SiGeO$_4$ (space group C222$_1$) by revPBE (remark: doubtful: it includes the strain energy of another functional's geometry) → E$_{mix}$ (ref. SiO$_2$ and GeO$_2$, both P41212) 12.86 meV per atom
Si$_3$GeO$_8$ (space group C2) by DFT-PBEsol → E$_{mix}$ (ref. SiO$_2$ and GeO$_2$, both P41212) 7.087 meV per atom